Compound, Space group, Case, Functional, Result
CdHgZn2Se4, Cm, -1% uniaxial strain along [100], r2SCAN meta-GGA, minimum optical phonon frequency ω_min at the Γ point (imaginary modes negative) 23.35 cm^-1
MgZn3O4, Amm2, -, GGA-PBEsol, minimum optical phonon frequency ω_min at the Γ point (imaginary modes negative) 57.40 cm^-1; average lattice thermal conductivity at 300 K 19.84 W/(m·K); Tr(κ_L)/3 at 300 K with zero isotopic mass variance 20.87 W/(m·K)
SnZnSe2 (tin zinc selenide), R3m, at 2 GPa, vdW-DF2, minimum optical phonon frequency ω_min at the Γ point (imaginary modes negative) 31.88 cm^-1
Y6WO12, R-3, -1.2% uniaxial strain along [0001], GGA-PBEsol, minimum optical phonon frequency ω_min at the Γ point (imaginary modes negative) 110.0 cm^-1
In3Al2PSb4, R3m, +2% biaxial strain in the (0001) plane, GAM, minimum optical phonon frequency ω_min at the Γ point (imaginary modes negative) 28.46 cm^-1
InVO4 (indium vanadium oxide), Pnc2, -, GGA-PBEsol, minimum optical phonon frequency ω_min at the Γ point (imaginary modes negative) 116.7 cm^-1; average lattice thermal conductivity at 300 K 4.897 W/(m·K); Tr(κ_L)/3 at 300 K with zero isotopic mass variance 4.900 W/(m·K)
Ga5P4Sb, R3m, at 4.5 GPa, SG4, minimum optical phonon frequency ω_min at the Γ point (imaginary modes negative) 33.89 cm^-1
ZrPt2Cu intermetallic, I4/mmm, on the lattice of TiPt2Cu, r2SCAN meta-GGA, minimum optical phonon frequency ω_min at the Γ point (imaginary modes negative) 143.9 cm^-1
Ca4Au2BiP, P2/m, -, PET-OMat-S (machine-learned potential), minimum optical phonon frequency ω_min at the Γ point (imaginary modes negative) 34.02 cm^-1
Rh3Ag2Sb (rhodium silver antimonide), P-3m1, -, SevenNet-l3i5 (machine-learned potential), minimum optical phonon frequency ω_min at the Γ point (imaginary modes negative) 66.37 cm^-1
Pt4AgTiCu4, Pmmm, "-4.5% biaxial strain in the (100) plane, other dimensions held", CHGNet 0.3.0 (machine-learned potential), minimum optical phonon frequency ω_min at the Γ point (imaginary modes negative) 33.95 cm^-1
Ti3Te2Se, R32, on the lattice of Zr3Te2Se, r2SCAN meta-GGA, minimum optical phonon frequency ω_min at the Γ point (imaginary modes negative) 31.93 cm^-1